Computed values

With rev-vdW-DF2 on r²SCAN+rVV10 geometries, we obtain for isolated chromium atom on a free-standing hexagonal BN monolayer with a divacancy (remark: the same calculation in r2SCAN+rVV10 missed its lab check) a binding energy (at its deepest site, against the free atom, positive if bound) of 6.68 eV, an energy relative to the free atom (at the transition state for passing through) of -6.52 eV, an energy relative to an adatom on the pristine sheet (at its deepest site) of -6.44 eV and an energy relative to an adatom on the pristine sheet (at the transition state for passing through) of -6.27 eV.

Calculations on the defect pair of titanium and off-center oxygen, each replacing one iridium atom, in iridium in Fm-3m (cell with 108 lattice sites, actual separation 4.29 Å, nominal site separation 4.72 Å, 1 bridging host atom, O 3-fold coordinated to Ir) with PBEsol on rescaled r²SCAN geometries (remark: the same calculation in r2SCAN missed its lab check on indium's pairs in Cu and Ag; may include binding to the vacancy beside O; the interaction reaches far, so further shells and periodic images may matter) yield a binding energy (positive if they attract) of 0.044 eV.

With r²SCAN+rVV10, we obtain for one H atom on free-standing monolayer h-BN with a four-atom hole (one N and its three neighbours) whose 6 rim atoms are replaced by O (remark: barely checked against measurements) a binding energy (at its deepest site, against the free atom, positive if bound) of 0.08 eV, an energy relative to ½ H2 (at its deepest site) of 2.25 eV and an energy relative to an adatom on the pristine sheet (at its deepest site) of -0.01 eV.

Calculations on single Sr adatom on a free-standing pristine 1H-WS2 monolayer with r²SCAN+rVV10 (remark: this method missed its lab check) yield a binding energy (at its deepest site, against the free atom, positive if bound) of 1.25 eV, an energy relative to the free atom (at the transition state for passing through) of 6.99 eV, an energy relative to bulk Sr (at its deepest site) of 0.72 eV and an energy relative to bulk Sr (at the transition state for passing through) of 8.97 eV.

Calculations on one Ga atom on free-standing graphene with a divacancy rebuilt as three pentagons and three heptagons with r²SCAN+rVV10 (remark: this method missed its lab check) yield a binding energy (at its deepest site, against the free atom, positive if bound) of 2.44 eV, an energy relative to the free atom (at the transition state for passing through) of 2.78 eV, an energy relative to bulk Ga (at its deepest site) of 0.59 eV, an energy relative to bulk Ga (at the transition state for passing through) of 5.81 eV, an energy relative to an adatom on the pristine sheet (at its deepest site) of -1.45 eV and an energy relative to an adatom on the pristine sheet (at the transition state for passing through) of 3.76 eV.

With RPBE on r²SCAN+rVV10 geometries, we obtain for isolated Fe atom on defective free-standing ML GaS (one V_S, upper face) (remark: the same calculation in r2SCAN+rVV10 missed its lab check) a binding energy (at its deepest site, against the free atom, positive if bound) of 3.71 eV, an energy relative to the free atom (at the transition state for passing through) of -0.86 eV, an energy relative to an adatom on the pristine sheet (at its deepest site) of -3.40 eV and an energy relative to an adatom on the pristine sheet (at the transition state for passing through) of -0.56 eV.

With rev-vdW-DF2 on r²SCAN+rVV10 geometries, we obtain for a lone lithium (Li) atom on free-standing monolayer hexagonal BN with a single B vacancy whose 3 surrounding atoms are O-substituted (remark: the same calculation in r2SCAN+rVV10 missed its lab check) a binding energy (at its deepest site, against the free atom, positive if bound) of 1.14 eV, an energy relative to the free atom (at the transition state for passing through) of -0.29 eV, an energy relative to an adatom on the pristine sheet (at its deepest site) of -0.97 eV and an energy relative to an adatom on the pristine sheet (at the transition state for passing through) of -0.12 eV.

With HSE06+rVV10 on r²SCAN+rVV10 geometries, we obtain for single In atom on suspended single-layer 1T-ZrS2 with one V_S in the top face (remark: the same calculation in r2SCAN+rVV10 missed its lab check; a site away from the opening is lower) a binding energy (at its deepest site, against the free atom, positive if bound) of 2.38 eV and an energy relative to an adatom on the pristine sheet (at its deepest site) of 0.05 eV.

Calculations on Rh adatom on free-standing graphene with a divacancy having 4 edge C atoms substituted by N with rev-vdW-DF2 on r²SCAN+rVV10 geometries (remark: the same calculation in r2SCAN+rVV10 missed its lab check) yield a binding energy (at its deepest site, against the free atom, positive if bound) of 7.54 eV and an energy relative to an adatom on the pristine sheet (at its deepest site) of -5.77 eV.

Calculations on the Ti-Ti pair (Ti on Mo's site) in Mo in Im-3m (108-site supercell) with RPBE on rescaled r²SCAN geometries (remark: the same calculation in r2SCAN missed its lab check on indium's pairs in Cu and Ag) yield a binding energy (of the most stable configuration found, positive if they attract) of -0.019 eV.

With r²SCAN+rVV10, we obtain for one Sn atom on free-standing monolayer h-BN with a six-atom hole (one ring) (remark: this method missed its lab check) a binding energy (at its deepest site, against the free atom, positive if bound) of 5.61 eV, an energy relative to the free atom (at the transition state for passing through) of -5.60 eV, an energy relative to bulk Sn (at its deepest site) of -2.22 eV, an energy relative to bulk Sn (at the transition state for passing through) of -2.21 eV, an energy relative to an adatom on the pristine sheet (at its deepest site) of -5.05 eV and an energy relative to an adatom on the pristine sheet (at the transition state for passing through) of -5.04 eV.

With r²SCAN+rVV10, we obtain for isolated aluminum atom on a free-standing hexagonal BN monolayer with a divacancy (remark: this method missed its lab check) a binding energy (at its deepest site, against the free atom, positive if bound) of 8.29 eV, an energy relative to bulk Al (at its deepest site) of -4.56 eV and an energy relative to an adatom on the pristine sheet (at its deepest site) of -7.99 eV.

With RPBE on rescaled r²SCAN geometries, we obtain for a pair of boron and oxygen interstitials in copper in Fm-3m (pair at 4.26 Å in a cell of 108 lattice sites, no bridging host atoms, 6 Cu in the first shell of B, 6 in that of O) (remark: not checked against measurements; the lone B has another site of nearly the same energy; may not be converged with the k-mesh) a binding energy (positive if they attract) of 0.039 eV.

With HSE06+rVV10 on r²SCAN+rVV10 geometries, we obtain for single Au atom on free-standing monolayer 1H-WSe2 with a V_WSe3 vacancy complex (one W and three neighbouring Se, cut from the upper face) (remark: the same calculation in r2SCAN+rVV10 missed its lab check) a binding energy (at its deepest site, against the free atom, positive if bound) of 3.46 eV, an energy relative to the free atom (at the transition state for passing through) of -3.08 eV, an energy relative to an adatom on the pristine sheet (at its deepest site) of -2.65 eV and an energy relative to an adatom on the pristine sheet (at the transition state for passing through) of -2.27 eV.

With rev-vdW-DF2 on r²SCAN+rVV10 geometries, we obtain for isolated Au atom on substrate-free 1T-HfS2 single layer with a cross-layer S vacancy pair on nearest-neighbour top and bottom sites (remark: the same calculation in r2SCAN+rVV10 missed its lab check) a binding energy (at its deepest site, against the free atom, positive if bound) of 4.34 eV, an energy relative to the free atom (at the transition state for passing through) of -2.92 eV, an energy relative to an adatom on the pristine sheet (at its deepest site) of -3.16 eV and an energy relative to an adatom on the pristine sheet (at the transition state for passing through) of -1.74 eV.

With HSE06+rVV10 on r²SCAN+rVV10 geometries, we obtain for one Ni atom on free-standing pristine monolayer InSe (remark: the same calculation in r2SCAN+rVV10 missed its lab check) a binding energy (at its deepest site, against the free atom, positive if bound) of 2.92 eV and an energy relative to the free atom (at the transition state for passing through) of -1.55 eV.

With HSE06+rVV10 on r²SCAN+rVV10 geometries, we obtain for one Sr atom on free-standing monolayer 1H-MoS2 with one Mo vacancy (remark: the same calculation in r2SCAN+rVV10 missed its lab check) a binding energy (at its deepest site, against the free atom, positive if bound) of 5.58 eV, an energy relative to the free atom (at the transition state for passing through) of -4.70 eV, an energy relative to an adatom on the pristine sheet (at its deepest site) of -3.94 eV and an energy relative to an adatom on the pristine sheet (at the transition state for passing through) of -3.06 eV.

With HSE06+rVV10 on r²SCAN+rVV10 geometries, we obtain for one Ti atom on free-standing monolayer 1H-WSe2 with one W vacancy (remark: the same calculation in r2SCAN+rVV10 missed its lab check) a binding energy (at its deepest site, against the free atom, positive if bound) of 11.51 eV and an energy relative to an adatom on the pristine sheet (at its deepest site) of -10.15 eV.

With HSE06+rVV10 on r²SCAN+rVV10 geometries, we obtain for one Nb atom on substrate-free monolayer 1H-WS2 with one vacant W site (remark: the same calculation in r2SCAN+rVV10 missed its lab check) a binding energy (at its deepest site, against the free atom, positive if bound) of 15.00 eV and an energy relative to an adatom on the pristine sheet (at its deepest site) of -12.90 eV.

Calculations on one Ni atom on free-standing monolayer 1T-PtS2 with one S vacancy in the upper face with RPBE on r²SCAN+rVV10 geometries (remark: the same calculation in r2SCAN+rVV10 missed its lab check) yield a binding energy (at its deepest site, against the free atom, positive if bound) of 3.69 eV, an energy relative to the free atom (at the transition state for passing through) of -1.31 eV, an energy relative to an adatom on the pristine sheet (at its deepest site) of -1.24 eV and an energy relative to an adatom on the pristine sheet (at the transition state for passing through) of 1.14 eV.

With RPBE on rescaled r²SCAN geometries, we obtain for the Al–O complex, with Al substituting for Si and O sitting off-center in the Ni vacancy, in nickel monosilicide in Pnma (MnP structure, supercell of 96 sites, solute–solute distance 3.64 Å, site-to-site distance 4.09 Å, no shared host neighbours, O with 3 Si neighbours) (remark: not checked against measurements; may include binding to the vacancy beside O) a binding energy (positive if they attract) of 0.006 eV.

Calculations on isolated Ru atom on substrate-free 1T-HfS2 single layer with a cross-layer S vacancy pair on nearest-neighbour top and bottom sites with RPBE on r²SCAN+rVV10 geometries (remark: the same calculation in r2SCAN+rVV10 missed its lab check) yield a binding energy (at its deepest site, against the free atom, positive if bound) of 5.72 eV, an energy relative to the free atom (at the transition state for passing through) of -4.23 eV, an energy relative to an adatom on the pristine sheet (at its deepest site) of -1.75 eV and an energy relative to an adatom on the pristine sheet (at the transition state for passing through) of -0.27 eV.

Calculations on a single Mo adatom on free-standing graphene containing a reconstructed V2(555-777) divacancy with HSE06+rVV10 on r²SCAN+rVV10 geometries (remark: the same calculation in r2SCAN+rVV10 missed its lab check) yield a binding energy (at its deepest site, against the free atom, positive if bound) of 2.26 eV and an energy relative to an adatom on the pristine sheet (at its deepest site) of -1.99 eV.

Calculations on one Al atom on free-standing monolayer 1H-TaS2 with one Ta vacancy with r²SCAN+rVV10 on rev-vdW-DF2 geometries (remark: this method missed its lab check; noisy, as this method makes the sheet falsely magnetic) yield a binding energy (at its deepest site, against the free atom, positive if bound) of 7.53 eV, an energy relative to the free atom (at the transition state for passing through) of -7.54 eV, an energy relative to an adatom on the pristine sheet (at its deepest site) of -4.13 eV and an energy relative to an adatom on the pristine sheet (at the transition state for passing through) of -4.14 eV.

With RPBE on r²SCAN+rVV10 geometries, we obtain for isolated rhenium atom on a free-standing hexagonal BN monolayer with a divacancy (remark: the same calculation in r2SCAN+rVV10 missed its lab check; a second code binds it more weakly) a binding energy (at its deepest site, against the free atom, positive if bound) of 7.68 eV and an energy relative to the free atom (at the transition state for passing through) of -6.64 eV.

With HSE06+rVV10 on r²SCAN+rVV10 geometries, we obtain for lone aluminum atom on a free-standing one-layer 1H-MoS2 membrane with a small pore of two neighbouring missing S columns (remark: the same calculation in r2SCAN+rVV10 missed its lab check) a binding energy (at its deepest site, against the free atom, positive if bound) of 3.62 eV, an energy relative to the free atom (at the transition state for passing through) of -2.60 eV, an energy relative to an adatom on the pristine sheet (at its deepest site) of -1.93 eV and an energy relative to an adatom on the pristine sheet (at the transition state for passing through) of -0.91 eV.

Calculations on one Li atom on free-standing monolayer 1H-MoS2 with Nb in place of one Mo with HSE06+rVV10 on r²SCAN+rVV10 geometries (remark: the same calculation in r2SCAN+rVV10 missed its lab check) yield a binding energy (at its deepest site, against the free atom, positive if bound) of 3.93 eV, an energy relative to the free atom (at the transition state for passing through) of 1.40 eV, an energy relative to an adatom on the pristine sheet (at its deepest site) of -2.00 eV and an energy relative to an adatom on the pristine sheet (at the transition state for passing through) of 3.33 eV.

With RPBE on r²SCAN+rVV10 geometries, we obtain for one molybdenum atom on an unsupported, defect-free monolayer of 1T-ZrS2 (remark: the same calculation in r2SCAN+rVV10 missed its lab check; may not be converged) a binding energy (at its deepest site, against the free atom, positive if bound) of 3.62 eV and an energy relative to the free atom (at the transition state for passing through) of -1.26 eV.

Calculations on one vanadium atom on an unsupported, defect-free monolayer of 1T-PtS2 with RPBE on r²SCAN+rVV10 geometries (remark: the same calculation in r2SCAN+rVV10 missed its lab check) yield a binding energy (at its deepest site, against the free atom, positive if bound) of 4.44 eV and an energy relative to the free atom (at the transition state for passing through) of -2.56 eV.

Calculations on one Fe atom on free-standing monolayer h-BN with a divacancy with r²SCAN+rVV10 (remark: this method missed its lab check) yield a binding energy (at its deepest site, against the free atom, positive if bound) of 7.75 eV, an energy relative to the free atom (at the transition state for passing through) of -7.59 eV, an energy relative to bulk Fe (at its deepest site) of -2.87 eV, an energy relative to bulk Fe (at the transition state for passing through) of -2.71 eV, an energy relative to an adatom on the pristine sheet (at its deepest site) of -7.36 eV and an energy relative to an adatom on the pristine sheet (at the transition state for passing through) of -7.20 eV.

Calculations on one Ru atom on free-standing pristine graphene with r²SCAN+rVV10 (remark: this method missed its lab check) yield a binding energy (at its deepest site, against the free atom, positive if bound) of 1.44 eV, an energy relative to the free atom (at the transition state for passing through) of 6.23 eV, an energy relative to bulk Ru (at its deepest site) of 5.23 eV and an energy relative to bulk Ru (at the transition state for passing through) of 12.90 eV.

Calculations on one tungsten atom on an unsupported, defect-free monolayer of 1T-HfSe2 with RPBE on r²SCAN+rVV10 geometries (remark: the same calculation in r2SCAN+rVV10 missed its lab check; may not be converged) yield a binding energy (at its deepest site, against the free atom, positive if bound) of 3.84 eV and an energy relative to the free atom (at the transition state for passing through) of -2.47 eV.